DFT-PBEsol gives BaAl₃GaO₇ [P6₃, no. 173] an aggregate shear-wave velocity V_S of 4.173 km s⁻¹ and an elastic-constant Debye temperature T_D of 606.3 K.
PET-OMat-S (machine-learned potential) predicts that Zr₃NiIrPdAl₃ [P6̄, no. 174] has an aggregate shear-wave velocity V_S of 2.638 km s⁻¹ and an elastic-constant Debye temperature T_D of 341.2 K.
DFT-PBEsol gives Sr2SO5 [C2] an aggregate shear-wave velocity V_S of 1.769 km s⁻¹ and an elastic-constant Debye temperature T_D of 240.9 K.
PET-MAD-S 1.6 (machine-learned potential) gives AlIn₃N₄ [Amm2, no. 38] an aggregate shear-wave velocity V_S of 3.143 km s⁻¹ and an elastic-constant Debye temperature T_D of 427.5 K.
DFT-PBEsol predicts that In3GaNAs3 [Cm] has an aggregate shear-wave velocity V_S of 2.213 km s⁻¹ and an elastic-constant Debye temperature T_D of 258.6 K.
MACE-MPA-0+D3(BJ) (machine-learned potential) gives Ca₂LaInSeS₃ [Pm, no. 6] an aggregate shear-wave velocity V_S of 2.218 km s⁻¹ and an elastic-constant Debye temperature T_D of 251.0 K.
PET-OMAD-S (machine-learned potential) predicts that Zr2VMo2Ir [Cmcm] has an aggregate shear-wave velocity V_S of 2.394 km s⁻¹ and an elastic-constant Debye temperature T_D of 313.0 K.
PET-MAD-S 1.6 (machine-learned potential) predicts that Ba₃SrPo₄ [Pm3̄m, no. 221] has an aggregate shear-wave velocity V_S of 1.633 km s⁻¹ and an elastic-constant Debye temperature T_D of 152.9 K.
PET-MAD-S 1.6 (machine-learned potential) gives Ra2SrCd6As6 [P-31m] an aggregate shear-wave velocity V_S of 1.870 km s⁻¹ and an elastic-constant Debye temperature T_D of 204.2 K.
MACE-MPA-0 (machine-learned potential) gives Nb₄Mn₄Ru₄AlGa₃ [P4̄3m, no. 215] an aggregate shear-wave velocity V_S of 3.440 km s⁻¹ and an elastic-constant Debye temperature T_D of 468.4 K.
MEAM (force field) predicts that Mn₄Co₃Ni [Fmm2, no. 42] has an aggregate shear-wave velocity V_S of 2.629 km s⁻¹ and an elastic-constant Debye temperature T_D of 389.7 K.
PET-MAD-S 1.6+D3(BJ) (machine-learned potential) predicts that AlInSe₅ [Cc, no. 9] has an aggregate shear-wave velocity V_S of 1.431 km s⁻¹ and an elastic-constant Debye temperature T_D of 159.3 K.
DFT-r2SCAN gives HfTi₃Rh₄Si₄ [Pm, no. 6] an aggregate shear-wave velocity V_S of 3.558 km s⁻¹ and an elastic-constant Debye temperature T_D of 482.4 K.
DFT-PBEsol predicts that Hf4Ir3RhAs4 [P-43m] has an aggregate shear-wave velocity V_S of 2.221 km s⁻¹ and an elastic-constant Debye temperature T_D of 281.0 K.
MACE-MPA-0 (machine-learned potential) predicts that Pb₈SeSTe₆ [P1̄, no. 2] has an aggregate shear-wave velocity V_S of 1.643 km s⁻¹ and an elastic-constant Debye temperature T_D of 168.6 K.
SevenNet-l3i5 (machine-learned potential) predicts that Mn₃WFe₂B₄ [Amm2, no. 38] has an aggregate shear-wave velocity V_S of 3.381 km s⁻¹ and an elastic-constant Debye temperature T_D of 538.0 K.
MACE-MPA-0 (machine-learned potential) predicts that ScAlGa2Nb4O16 [P1] has an aggregate shear-wave velocity V_S of 3.433 km s⁻¹ and an elastic-constant Debye temperature T_D of 513.1 K.
MACE-MPA-0 (machine-learned potential) predicts that Ag₈InGa₂ [Cm, no. 8] has an aggregate shear-wave velocity V_S of 1.303 km s⁻¹ and an elastic-constant Debye temperature T_D of 167.2 K.
PET-OMAD-S (machine-learned potential) predicts that Al₆P₂As₃Sb [Pmm2, no. 25] has an aggregate shear-wave velocity V_S of 3.226 km s⁻¹ and an elastic-constant Debye temperature T_D of 376.6 K.
MACE-MPA-0 (machine-learned potential) predicts that Ba₄Cu₈Te₃Se₅ [Pm, no. 6] has an aggregate shear-wave velocity V_S of 1.820 km s⁻¹ and an elastic-constant Debye temperature T_D of 209.9 K.
DFT-PBEsol predicts that FrAgSnCl₂F₄ [C2, no. 5] has an aggregate shear-wave velocity V_S of 1.141 km s⁻¹ and an elastic-constant Debye temperature T_D of 129.8 K.
DFT-PBEsol gives Ti₃NiAgAl [I4/mmm, no. 139] an aggregate shear-wave velocity V_S of 2.852 km s⁻¹ and an elastic-constant Debye temperature T_D of 385.3 K.
MACE-MPA-0 (machine-learned potential) gives Cu₂GeTeSe₂ [Cmc2₁, no. 36] an aggregate shear-wave velocity V_S of 1.841 km s⁻¹ and an elastic-constant Debye temperature T_D of 213.0 K.
DFT-PBEsol predicts that Pd₃PtSe₈ [R3̄, no. 148] has an aggregate shear-wave velocity V_S of 1.775 km s⁻¹ and an elastic-constant Debye temperature T_D of 222.3 K.
PET-OMat-S (machine-learned potential) gives MnCuFe₈Pd₄Ni₂ [I4/mmm, no. 139] an aggregate shear-wave velocity V_S of 2.769 km s⁻¹ and an elastic-constant Debye temperature T_D of 392.4 K.
DFT-PBEsol predicts that Au₂HgSiSTeSe₂ [Cm, no. 8] has an aggregate shear-wave velocity V_S of 1.071 km s⁻¹ and an elastic-constant Debye temperature T_D of 123.6 K.
SevenNet-0 (machine-learned potential) gives Zr4Ir4SiGe3 [Pm] an aggregate shear-wave velocity V_S of 1.818 km s⁻¹ and an elastic-constant Debye temperature T_D of 238.4 K.
PET-OMAD-S (machine-learned potential) gives Ta₅WAs₆ [Amm2, no. 38] an aggregate shear-wave velocity V_S of 2.383 km s⁻¹ and an elastic-constant Debye temperature T_D of 311.9 K.
SevenNet-l3i5 (machine-learned potential) predicts that Cu₄Al₃GaO₈ [C2/m, no. 12] has an aggregate shear-wave velocity V_S of 3.587 km s⁻¹ and an elastic-constant Debye temperature T_D of 546.4 K.
PET-OMat-S (machine-learned potential) gives RuRhCo₂Ni [Cm, no. 8] an aggregate shear-wave velocity V_S of 3.156 km s⁻¹ and an elastic-constant Debye temperature T_D of 454.5 K.
PET-MAD-S 1.6 (machine-learned potential) predicts that YSc₅Rh₃Pd₃ [Imm2, no. 44] has an aggregate shear-wave velocity V_S of 2.315 km s⁻¹ and an elastic-constant Debye temperature T_D of 296.8 K.
MACE-MPA-0 (machine-learned potential) gives CoCuSn₃ [P6₃mc, no. 186] an aggregate shear-wave velocity V_S of 1.989 km s⁻¹ and an elastic-constant Debye temperature T_D of 245.1 K.